Simulation summary

Q: What does r2SCAN give for tetragonal TlBa2Nb3O10 (P4/mmm)?
A: The density is 6.23 g/cm³, the energy above competing phases is 17 meV/atom and the cohesive energy is 6.27 eV/atom.

Task: estimate the r2SCAN result for trigonal KCa3(CO3)2F3 (P321).
Answer: density 2.79 g/cm³ and cohesive energy 5.55 eV/atom

Task: estimate the a calculation of effective masses (r2SCAN on HSE06's structure, without spin-orbit coupling) result for CdGeO3 (C2/c).
Answer: hole mass in the lightest direction 1.91 mₑ, hole mass in the heaviest direction 5.55 mₑ, holes' distance to the next band at their edge 0.24 eV, electrons' least distance to the next band, among the states near their edge 3.22 eV, holes' least distance to the next band, among the states near their edge 0.00 eV and distance from the electrons' edge to the other spin's 0.00 eV

Q: What does r2SCAN+rVV10 give for tetragonal Cs2NaGaI6 (I4/m)?
A: The formation energy is -1.19 eV/atom.

Q: What does r2SCAN give for monoclinic sodium metaantimonite (C2/c)?
A: The density is 4.74 g/cm³.

Q: What does r2SCAN give for tetragonal BaLa2PtO5 (P4/mbm)?
A: The magnetic moment is 0.00 μB/atom.

Q: What does r2SCAN give for Na2Sb(AsF6)F6 (P-3)?
A: The formation energy is -2.66 eV/atom.

Task: estimate the r2SCAN+rVV10 result for trigonal CaMg2As2 (P-3m1).
Answer: formation energy -1.14 eV/atom

Q: What does isotropic Eliashberg theory in r2SCAN give for RhBe5 (F-43m)?
A: The superconducting temperature by isotropic Eliashberg theory is 1.7 K.

Task: estimate the r2SCAN result for tetragonal BaIn2Al2 (I4/mmm).
Answer: resistivity at 300 K of a square wire 8 nm wide in r2SCAN 43.1 μΩ cm

Q: What does LDA give for monoclinic AlMoO4 (C2/m)?
A: The electronic permittivity is 6.59, the lowest optical vibration at Γ is 145 cm⁻¹, the highest vibration at Γ, with the longitudinal shift is 895 cm⁻¹ and the total width of the hyperbolic ranges is 609 cm⁻¹.

Task: estimate the vdW-DF3-opt2 result for TlNbTe2 (R3m).
Answer: magnetic moment 0.00 μB/atom

Q: What does r2SCAN give for rhombohedral PtCuBe3Zn (R3m)?
A: The volume is 10.4 Å³/atom.

Q: What does PBEsol give for hexagonal Ti5CuSb3 (P63/mcm)?
A: The mean linear thermal expansion at 300 K in the full quasi-harmonic approximation by PBEsol is 11.1 10⁻⁶/K and the share of the other modes' expansion at 300 K that stiffening modes cancel, by PBEsol is 0.0 %.

Task: estimate the PBE result for B2 ZrCu.
Answer: largest atomic moment 0.20 μB, magnetisation 0.13 T, size of the spin polarisation at Fermi level 8 % and lead of parallel spins over the best other order 2 meV per magnetic atom

Q: What does r2SCAN give for cubic lead metagermanate (Pm-3m)?
A: The density-of-states mass of the electrons is 0.18 mₑ, the electron mass in the lightest direction is 0.18 mₑ, the electron mass in the heaviest direction is 0.18 mₑ, the electrons' distance to the next band at their edge is 5.00 eV, the density-of-states mass of the holes is 2.23 mₑ and the hole mass in the lightest direction is 0.62 mₑ.

Q: What does isotropic Eliashberg theory in PBEsol give for cubic W2MoTc (Fm-3m)?
A: The superconducting temperature by isotropic Eliashberg theory is 9.1 K.

Task: estimate the HSE06+D3 result for tetragonal RbSb4F13 (I4/m).
Answer: magnetic moment 0.00 μB/atom

Q: What does r2SCAN give for rhombohedral sodium trichlorostannate (R3c)?
A: The volume is 30.2 Å³/atom.

Q: What does HSE06 give for cubic ordered Mg0.25Zn0.75O (Pm-3m)?
A: The least vertical distance from the electrons' band to the next, near its edge, in HSE06, up to 5 eV is 3.30 eV.

Q: What does r2SCAN give for rhombohedral RbTlO2 (R-3m)?
A: The volume is 16.9 Å³/atom.

Q: What does PBEsol give for orthorhombic MgIrH3 (Cmcm)?
A: The formation energy is -0.27 eV/atom.

Q: What does r2SCAN+rVV10 with independent particles and HSE06's gap, where absorption reaches 1 per μm give for monoclinic Ag3I5 (C2)?
A: The photon energy at which absorption reaches 1 per μm is 1.99 eV.

Task: estimate the r2SCAN result for rhombohedral ZrV2H3 (R-3m).
Answer: magnetic moment 0.00 μB/atom